Computed values

At the HSE06 level, the neutral hafnium vacancy (12-fold site) in Hf6PtAl2 (space group P-62m) (27-atom cell, from the pure elements) (remark: doubtful: it includes the strain energy of another functional's geometry) shows an energy of formation of 3.10 eV.
At the r²SCAN+rVV10 level, the neutral tantalum vacancy in Ta2MoCo9 (space group P-3m1) (36-atom cell, from the pure elements) shows an energy of formation of 4.45 eV.